Computed values

transition-state theory on optB88-vdW//r2SCAN+rVV10 predicts that the reaction Ru(EtCp)2 → C14H17Ru* + H* (by C-H scission, on the surface's metal atoms; Ru(EtCp)2 = bis(ethylcyclopentadienyl)ruthenium) on W(110)-(2×1)-O (0.5 ML, threefold hollow sites) (in-plane cell area 1.13 nm², pressure of the gas 10 Pa) (remark: r2SCAN+rVV10 missed its lab check on sticking probabilities; assumes that the H is carried off) has a log10 of the net rate per site in s⁻¹, ignoring competing reactions (150 °C) of 4.0, a log10 of the net rate per site in s⁻¹, ignoring competing reactions (250 °C) of 3.4, a log10 of the net rate per site in s⁻¹, ignoring competing reactions (350 °C) of 2.8 and a log10 of the net rate per site in s⁻¹, ignoring competing reactions (450 °C) of 2.4. rev-vdW-DF2//r2SCAN+rVV10 predicts that H2O adsorbed on a full inhibitor layer of butyl(dimethylamino)dimethylsilane (bound by SiMe2(nBu)(NMe2) + H* → SiC6H15* + C2H7N; 2.5 per nm²) on amorphous HfO₂ surface with an OH density of 6.7 nm⁻² (1.19 nm² supercell) (remark: r2SCAN+rVV10 missed its lab check on layers' densities and losses; one patch of a glass that a learned potential made) has a molecular adsorption energy (negative if bound) of -0.92 eV. transition-state theory on HSE06-D3(BJ)//r2SCAN+rVV10 predicts that the reaction Mo(CO)6 → Mo(CO)5* + CO at a full inhibitor layer of (dimethylamino)dimethyl(octyl)silane (bound by SiMe2(nOct)(NMe2) + H* → SiC10H23* + C2H7N; 2.8 per nm²), less one molecule per cell, on amorphous SiO₂ surface with an OH density of 4.1 nm⁻² (in-plane cell area 1.45 nm², pressure of the gas 10 Pa) (remark: not checked against measurements; one patch of a glass that a learned potential made; the reference layer relaxed to a lower form; the slab has a lower form; with estimated vibrations) has a log10 of the net rate per site in s⁻¹, ignoring competing reactions (150 °C) of -12.9, a log10 of the net rate per site in s⁻¹, ignoring competing reactions (250 °C) of -10.5 and a log10 of the net rate per site in s⁻¹, ignoring competing reactions (350 °C) of -8.9. transition-state theory on optB88-vdW//r2SCAN+rVV10 gives the reaction TiBr4 → TiBr3* + Br* on clean TiN(100) (in-plane cell area 1.16 nm², pressure of the gas 10 Pa) (remark: r2SCAN+rVV10 missed its lab check on sticking probabilities; the product can fall back, so it assumes a further step that takes 1 s) a log10 of the net rate per site in s⁻¹, ignoring competing reactions (150 °C) of -9.1, a log10 of the net rate per site in s⁻¹, ignoring competing reactions (250 °C) of -7.2, a log10 of the net rate per site in s⁻¹, ignoring competing reactions (350 °C) of -5.8 and a log10 of the net rate per site in s⁻¹, ignoring competing reactions (450 °C) of -4.8. transition-state theory on optB88-vdW//r2SCAN+rVV10 predicts that tris(acetylacetonato)rhodium adsorbed on Cu (111), bare (1.48 nm² supercell) (remark: not checked against measurements; a lower, reacted state exists) has a Arrhenius activation energy of molecular desorption (250 °C) of 0.76 eV, a log10 of the rate constant of molecular desorption in s⁻¹ (150 °C) of 10.2, a log10 of the rate constant of molecular desorption in s⁻¹ (250 °C) of 11.9 and a log10 of the rate constant of molecular desorption in s⁻¹ (350 °C) of 13.1. r2SCAN+rVV10 predicts that the reaction Ru(acac)2(CO)2 → Ru(acac)2(CO)* + CO* (Ru(acac)2(CO)2 = bis(acetylacetonato)dicarbonylruthenium) at a full inhibitor layer of butanethiol (bound by BuSH → C4H9S* + ½ H2; 5.7 per nm²), less one molecule per cell, on Ru (0001), bare (1.57 nm² supercell) (remark: not checked against measurements; a product has no bond to the surface, and might desorb; other bonds change too; the inhibitors move aside, over an unknown barrier) has a reaction energy (from the separated reactants to the adsorbed products) of 1.56 eV.